With DFT (PBEsol), we obtain for Cl GB diffusion in fcc Cu (along the Σ3(112)[1-10] STGB) (remark: the same calculation in r2SCAN missed its lab check; may depend on the cell's width) an Em of the substitutional Cl–Cu vacancy pair along [1-10] of 0.85 eV.
Calculations on Cl diffusion along the coincidence interface of Cu(111) with two sheets of graphene (matched at 12:13 surface cells, rotated by 16.1°, graphene strained by -1.5% and -1.5%) with r²SCAN+rVV10 (remark: the same calculation in r2SCAN missed its lab check; an idealized interface) yield an Em of the substitutional Cl–Cu vacancy pair along [-101] of 0.79 eV, an Em of the substitutional Cl–Cu vacancy pair along [1-21] of 0.79 eV, a Cl interstitial/interstitialcy migration energy, [-101] direction of 0.22 eV and a Cl interstitial/interstitialcy migration energy, [1-21] direction of 0.22 eV.
With RPBE, we obtain for Cl diffusion along the coincidence interface of Cu(111) with Si-terminated 3C-SiC(111) (matched at 13:9 surface cells, rotated by 13.9°, SiC strained by -1.4% and -1.4%) (remark: the same calculation in r2SCAN missed its lab check; an idealized interface) an Em of the substitutional Cl–Cu vacancy pair along [-101] of 2.25 eV, an Em of the substitutional Cl–Cu vacancy pair along [1-21] of 2.25 eV, a Cl interstitial/interstitialcy migration energy, [-101] direction of 1.10 eV and a Cl interstitial/interstitialcy migration energy, [1-21] direction of 1.10 eV.